Computed values

| formula | space group | case | theory | average DOS within approximately ±0.4 eV of the Fermi level [states/eV per atom] |
|---|---|---|---|---|
| C4TaTi7 | R3m, #160 | Nb_Ta defect, 1 out of 4 | r²SCAN | 0.541 |
| NbW3Se7Te | P3m1 | neutral W vacancy (site 2 of 3), 48-atom cell | r²SCAN+rVV10 | 0.307 |
| Ti2TaMn | P4/mmm | Zr substituting for Ti, 1 in 16 | r²SCAN+SOC | 0.955 |
| trisodium nitride (Na3N) | Pm-3m, #221 | O_N defect, 1 out of 8 | WC | 0.213 |
| Ti5V7 | P-3m1, #164 | Ta_Ti defect (next to 6 V), 1 out of 15 | r²SCAN | 1.843 |
| BaP2Pd2Sr | P-3m1, #164 | - | WC | 0.582 |
| B3RhW3 | Cmcm, #63 | neutral W_Rh defect, 42 atoms/cell | DFT-LDA | 0.397 |
| dimanganese boride (Mn2B) | I4/mcm, #140 | - | r²SCAN | 0.925 |